compound	case	theory	remark	reaction energy ΔE_r for placing charges on the bare slab's two surfaces (per pair, exothermic if negative) [eV]
freestanding (001)-oriented Hf0.5Zr0.5O2 thin film 8 cation layers thick, cut from the ferroelectric orthorhombic Pca2_1 phase	polar axis c, Hf and Zr in alternate planes, 1×2 cell, with 1 × (O²⁻ added on the positive face and O²⁻ taken off on the negative face) per 53 Å² cell	PBEsol on r2SCAN+rVV10 geometries	not checked against measurements; rough, as the bare film leaves this phase	2.897